{"formula": "A15 Mo₃Al", "case": "silver at the molybdenum position, 1 of 24 replaced", "xc": "DFT (r2SCAN)", "substitution energy [eV]": 2.7}
{"formula": "Sn₄Ge₄S₃Se₅", "sg": "Pm", "case": "tellurium at the sulfur position (site 2 of 3), 1 of 6 replaced", "xc": "DFT-LDA", "remark": "doubtful: it includes the strain energy of another functional's geometry", "substitution energy [eV]": 0.7}
{"formula": "titanite-type CaGe₂O₅", "sg": "C2/c", "case": "silicon at the germanium position (6-fold site), 1 of 8 replaced", "xc": "r2SCAN+rVV10", "substitution energy [eV]": -2.9}
{"formula": "Hg₃Zn₂Te₅", "sg": "C2", "case": "cadmium at the mercury position (site 2 of 2), 1 of 9 replaced", "xc": "r2SCAN+SOC", "remark": "doubtful: it includes the strain energy of another functional's geometry", "substitution energy [eV]": -0.6}
{"formula": "Pd3AuBi6Sb2", "sg": "R-3", "case": "Zn substituting for Au, 1 in 4", "xc": "DFT (r2SCAN)", "substitution energy [eV]": 0.5}
{"formula": "MgCd2SSe2", "sg": "P3m1", "case": "Te substituting for Se (next to 3 Cd and 3 Mg), 1 in 18", "xc": "hybrid DFT (HSE06)", "remark": "doubtful: it includes the strain energy of another functional's geometry", "substitution energy [eV]": 0.9}
{"formula": "Ni6SbTe2", "sg": "I4mm", "case": "Se substituting for Te (8-fold site), 1 in 8", "xc": "DFT (PBEsol)", "substitution energy [eV]": 0.0}
{"formula": "Ti₂Ag", "sg": "I4/mmm", "case": "lead at the silver position, 1 of 9 replaced", "xc": "rev-vdW-DF2", "substitution energy [eV]": 0.5}
{"formula": "Sc₃Rh₂In₃", "sg": "P6̄2m", "case": "silver at the rhodium position, 1 of 6 replaced", "xc": "r2SCAN+SOC", "remark": "doubtful", "substitution energy [eV]": 1.0}
{"formula": "Hf₂Ti₃N₄", "sg": "P3̄m1", "case": "oxygen at the nitrogen position (site 2 of 2), 1 of 16 replaced", "xc": "DFT (r2SCAN)", "substitution energy [eV]": -1.5}
{"formula": "A15 Mo₃Pt", "case": "lithium at the molybdenum position, 1 of 24 replaced", "xc": "optPBE-vdW", "substitution energy [eV]": 0.6}
{"formula": "ZrSn₄S₇Se₃", "sg": "P3m1", "case": "phosphorus at the selenium position (site 1 of 3), 1 of 9 replaced", "xc": "MS0", "remark": "doubtful: it includes the strain energy of another functional's geometry", "substitution energy [eV]": 2.1}
{"formula": "α-NiMoO₄", "sg": "C2/m", "case": "tungsten at the molybdenum position (site 1 of 2), 1 of 4 replaced", "xc": "hybrid DFT (HSE06)", "substitution energy [eV]": -0.8}
{"formula": "AgIn₃P₂Te₂", "sg": "P4̄m2", "case": "germanium at the indium position (next to 2 P and 2 Te), 1 of 12 replaced", "xc": "r2SCAN+rVV10", "substitution energy [eV]": 1.5}
{"formula": "Mg₂ZrTiN₄", "sg": "P2/m", "case": "scandium at the zirconium position, 1 of 4 replaced", "xc": "hybrid DFT (HSE06)", "remark": "doubtful: it includes the strain energy of another functional's geometry", "substitution energy [eV]": 1.5}
{"formula": "Na₂AgSbBr₆", "sg": "R3", "case": "iodine at the bromine position (site 1 of 2), 1 of 24 replaced", "xc": "MS1", "remark": "doubtful: it includes the strain energy of another functional's geometry", "substitution energy [eV]": 0.4}
{"formula": "B2 PdCu", "case": "iridium at the palladium position, 1 of 16 replaced", "xc": "DFT (PBEsol)", "substitution energy [eV]": 1.1}
{"formula": "hexagonal Nb₅Si₃", "case": "gadolinium at the niobium position (8-fold site), 1 of 20 replaced", "xc": "DFT (PBEsol)", "substitution energy [eV]": 2.0}
{"formula": "MgPbSe2", "sg": "C2/m", "case": "P substituting for Se (next to 3 Mg and 3 Pb), 1 in 16", "xc": "hybrid DFT (HSE06)", "remark": "doubtful: it includes the strain energy of another functional's geometry", "substitution energy [eV]": 2.2}
{"formula": "SrCu₇O₁₂", "sg": "Im3̄", "case": "fluorine at the oxygen position, 1 of 24 replaced", "xc": "MS-B86bl", "remark": "doubtful: it includes the strain energy of another functional's geometry", "substitution energy [eV]": -1.8}
{"formula": "Li3CuCl4", "sg": "R3m", "case": "Te substituting for Cl (site 4 of 4), 1 in 16", "xc": "SevenNet-l3i5 (machine-learned potential)", "substitution energy [eV]": 2.8}
{"formula": "2H-ScCuO2", "sg": "P63/mmc", "case": "Sr substituting for Sc, 1 in 8", "xc": "DFT (r2SCAN)", "substitution energy [eV]": 4.2}
{"formula": "Zn₄SSe₃", "sg": "P4̄3m", "case": "chlorine at the sulfur position, 1 of 4 replaced", "xc": "DFT (PBEsol)", "substitution energy [eV]": 1.5}
{"formula": "Cr4BiSe8", "sg": "R-3m", "case": "Fe substituting for Cr (site 1 of 2), 1 in 8", "xc": "DFT-LDA", "remark": "doubtful: it includes the strain energy of another functional's geometry", "substitution energy [eV]": 0.5}
{"formula": "Cu2HgSiS4", "sg": "Pmn21", "case": "Zn substituting for Hg, 1 in 4", "xc": "DFT (r2SCAN)", "substitution energy [eV]": -1.4}
{"formula": "tetragonal SrCuO₂", "case": "barium at the strontium position, 1 of 8 replaced", "xc": "optB88-vdW", "remark": "doubtful: it includes the strain energy of another functional's geometry", "substitution energy [eV]": 0.6}
{"formula": "Sr2MgRhO6", "sg": "R-3", "case": "Na substituting for Sr, 1 in 6", "xc": "MACE-MPA-0 (machine-learned potential)", "remark": "not the ground state", "substitution energy [eV]": 4.1}
{"formula": "Pb₃CdSn₂Se₆", "sg": "P1", "case": "lithium at the lead position (site 1 of 3), 1 of 6 replaced", "xc": "hybrid DFT (HSE06)", "remark": "doubtful: it includes the strain energy of another functional's geometry", "substitution energy [eV]": -0.7}
{"formula": "P₂WO₈", "sg": "C2/m", "case": "arsenic at the phosphorus position (site 2 of 2), 1 of 8 replaced", "xc": "rVV10", "substitution energy [eV]": 4.0}
{"formula": "Ti₁₂AgZn₃", "sg": "P4/mmm", "case": "copper at the zinc position (site 2 of 2), 1 of 6 replaced", "xc": "r2SCAN+SOC", "remark": "doubtful: it includes the strain energy of another functional's geometry", "substitution energy [eV]": 0.6}
{"formula": "Ba₃LaSn₂O₉", "sg": "P3̄m1", "case": "aluminum at the tin position, 1 of 4 replaced", "xc": "WC", "remark": "doubtful: it includes the strain energy of another functional's geometry", "substitution energy [eV]": -1.8}
{"formula": "D019 Fe₃Ge", "case": "palladium at the germanium position, 1 of 6 replaced", "xc": "LAK", "remark": "doubtful: it includes the strain energy of another functional's geometry", "substitution energy [eV]": 0.2}